First-principles data

With r2SCAN+D3(BJ), we obtain for Sc2In2SeS5 (space group Cm) a computed electronic band gap of 1.48 eV.

Calculations on C6H8Bi8S8 (space group C2/m) (under 3 GPa pressure) with DFT-LDA (remark: doubtful: the cells may differ in a second way, such as a distortion that only some of them made, so their differences needn't come from the stated change) yield a D(E) averaged from about 0.4 eV below to about 0.4 eV above E_F of 0.253 states/eV per atom.

Calculations on Fe3Cr5Mn3Si5 (space group R3m) (+3% biaxial strain in (0001), no Poisson relaxation) with GGA-PBEsol (remark: doubtful: the cells may be in different spin or electronic states, so their differences needn't come from the stated change) yield a D(E) averaged from about 0.4 eV below to about 0.4 eV above E_F of 0.845 states/eV per atom.

With GGA-PBEsol, we obtain for Cu3AgSe2 (space group C2/m) a computed electronic band gap of 0.00 eV.

With r²SCAN, we obtain for Cu4RhTa (space group F-43m) an enthalpy of formation of -0.15 eV atom⁻¹.

Calculations on Ga4Ir2Mn (space group R-3m) with MACE-MPA-0 (machine-learned potential) (remark: without LO-TO splitting) yield a highest phonon wavenumber at q = 0 (without LO–TO splitting) of 228 cm-1.

With BEEF-vdW, we obtain for AlMnLa (space group Imma) a net magnetic moment μ of 0.00 μB/atom.

With HSE, we obtain for ordered In0.25Al0.5Ga0.25As0.5Sb0.5 (space group Cm) an optical absorption threshold at 10 per micron of 2.421 eV, a reflectance at 589 nm of 33.70 %, an index of refraction n for 589 nm light of 3.752, an optical constant k at λ = 589 nm of 0.232, an index of refraction n for 193 nm light of 1.186 and an optical constant k at λ = 193 nm of 2.615.